DFT results

Si0.75Ge0.25(001)/SiO2 interface with Si0.75Ge0.25 pseudomorphically strained to Si, Si dangling bond (backed by two Si and one Ge, a centre of the Pb family) near the interface, 0.9 Å into the Si0.75Ge0.25 from interface 1, total charge 0, reaction: Si-H + H2S → Si-SH + H2; HSE (remark: one path at one site in one model; not checked against measurements); ΔETS relative to a lone neutral passivated DB and H2S gas 2.27 eV